Calculated properties

Compound, Case, Theory, Remark, Result
pre-reaction complex of the gas-phase ligand exchange PtH3F3 + BH3 → PtH4F2 + BH2F, triplet, ωB97X-D3(BJ), "a species has a lower, rearranged form", relative entropy at 298 K and 1 bar (vs. separated reactants) -134.4 J/(mol K)
pre-reaction adduct of V(N(CH3)2)4 and HCOOH on the gas-phase protolysis path yielding V(N(CH3)2)3(HCOO) + HN(CH3)2, doublet, ωB97X-D3(BJ), -, relative entropy at 298 K and 1 bar (vs. separated reactants) -157.2 J/(mol K); sum of Hirshfeld charges on the atoms of the first reactant 0.13 e; integrated spin density on the atoms of reactant 1 1.00
the reactant complex of the gas-phase protolysis NbCl2F3 + HCl → NbCl3F2 + HF, singlet, ωB97X-D3(BJ), -, relative entropy at 298 K and 1 bar (vs. separated reactants) -124.1 J/(mol K); sum of Hirshfeld charges on the atoms of the first reactant -0.18 e
the product complex of the gas-phase protolysis Ir(MeCp)(chd) + HBr → Ir(chd)Br + MeCpH, "singlet; MeCpH: 1-methylcyclopentadiene, chd: 1,3-cyclohexadiene", ωB97X-D3(BJ), -, relative entropy at 298 K and 1 bar (vs. separated reactants) -163.9 J/(mol K); sum of Hirshfeld charges on the atoms of the first reactant 0.22 e
Ti(CH3)Cl3·(CH3)3CNH2 adduct preceding gas-phase protolysis to Ti((CH3)3CNH)Cl3 and CH4, singlet, ωB97X-D3(BJ), -, relative entropy at 298 K and 1 bar (vs. separated reactants) -174.1 J/(mol K); sum of Hirshfeld charges on the atoms of the first reactant -0.24 e
the reactant complex of the gas-phase ligand exchange Hf(C2H5)F3 + Zn(C2H5)2 → Hf(C2H5)2F2 + Zn(C2H5)F, singlet, ωB97X-D3(BJ), -, relative entropy at 298 K and 1 bar (vs. separated reactants) -185.8 J/(mol K); sum of Hirshfeld charges on the atoms of the first reactant -0.15 e
product complex of the gas-phase ligand exchange TiCpCl3 + AlH3 → TiHCl3 + AlH2Cp, singlet, ωB97X-D3(BJ), -, relative entropy at 298 K and 1 bar (vs. separated reactants) -158.4 J/(mol K); d(Ti–Al) of the additional bond between the reactants 2.74 angstrom; Ti-Al MBO (additional reactant–reactant bond) 0.47; d(Ti–H) of the additional bond between the reactants 1.76 angstrom; Ti-H MBO (additional reactant–reactant bond) 0.56; sum of Hirshfeld charges on the atoms of the first reactant -0.04 e
product complex of the gas-phase reaction Hf(N(CH3)2)4 + C6H5OH → Hf(OC6H5)(N(CH3)2)3 + HN(CH3)2, "singlet; second reactant: a molecular model of a phenolic hydroxyl; surface modeled: an oxidised carbon mask, or a resist", ωB97X-D3(BJ), -, relative entropy at 298 K and 1 bar (vs. separated reactants) -194.3 J/(mol K); sum of Hirshfeld charges on the atoms of the first reactant 0.19 e